DFT results

compound  space group  functional  calculated widest gap in the density of states around E_F [eV]  calculated highest occupied to lowest unoccupied eigenvalue gap [eV]  maximum site-projected spin moment [μ_B]
Pb2FeAcO6  R3, #146  DFT-HSE06  1.909  1.909  4.206